First-principles data

| crystal | space group | method | result |
|---|---|---|---|
| Na4GeO4 | #114 | HSE06 | calculated bandgap energy 4.7 eV |
| ZnAg4Tm | #36 | PBEsol | mean atomic volume 18 Å³ per atom |
| Ni2MgSc2 | #127 | PBE | mean atomic volume 17 Å³ per atom |
| SnLi2S3 | #15 | DD-RSH-CAM with spin-orbit coupling | calculated Eg^dir − Eg (DD-RSH-CAM) 0.05 eV |
| BeY2Ca2N4 | #139 | HSE06 | calculated bandgap energy 1.3 eV |
| EuPtSb | Pnma | r2SCAN | mean atomic volume 23 Å³ per atom |
| Rb3KAs2O5 | Cm | r2SCAN | mean atomic volume 21 Å³ per atom |
| TaLaBa2O6 | #14 | PBE | E_form -3.1 eV atom⁻¹ |
| orthorhombic PbCaO3 | - | HSE06 | calculated minimum vertical gap between the valence and conduction bands 1.71 eV |
| LaNaO2 | #141 | r2SCAN | mass density 4.90 g/cm^3; E_compound − E_competing phases -80 meV per atom; atomisation energy per atom 5.56 eV atom⁻¹ |
| KBaPdAs | Pnma | r2SCAN | mass density 5.27 g/cm^3; E_compound − E_competing phases 9 meV per atom; atomisation energy per atom 3.28 eV atom⁻¹ |
| Mn2NiRbO6 | #8 | r2SCAN | magnetic moment per atom 0.0 Bohr magnetons per atom |
| Sr2AsI | #166 | HSE06 | calculated bandgap energy 2.1 eV |
| GaMnCuO4 | #15 | r2SCAN | maximum spin polarization of the current over all directions 0.0 %; largest altermagnetic splitting between spin-up and spin-down bands 0.00 eV; average AM spin splitting 0.000 eV |
| Ac3Ba2As4 | #164 | r2SCAN | mass density 5.84 g/cm^3; E_compound − E_competing phases 16 meV per atom; atomisation energy per atom 4.45 eV atom⁻¹; N(EF) 0.23 per eV per atom |
| HfSrF4 | #140 | r2SCAN | magnetic moment per atom 0.0 Bohr magnetons per atom |